Q: What does transition-state theory on optB88-vdW//r²SCAN+rVV10 give for the reaction Mo(cht)(CO)3 → Mo(cht)(CO)2* + CO (Mo(cht)(CO)3 = tricarbonyl(cycloheptatriene)molybdenum) at a full inhibitor layer of acetylacetone (enol) (bound by Hacac + OH* → C5H7O2* + H2O; 3.6 per nm²) on amorphous Al2O3 with 7.2 OH per nm² (1.11 nm² cell, gas at 10 Pa) (remark: not checked against measurements; a surface atom is drawn up, over an unknown barrier; an unconfirmed saddle; one patch of a glass that a learned potential made; the slab has a lower form; with estimated vibrations)?
A: The log10 of the site-normalized net reaction rate in s⁻¹ at 150 °C, with competing channels neglected is -23.5, the log10 of the site-normalized net reaction rate in s⁻¹ at 250 °C, with competing channels neglected is -19.4 and the log10 of the site-normalized net reaction rate in s⁻¹ at 350 °C, with competing channels neglected is -16.6.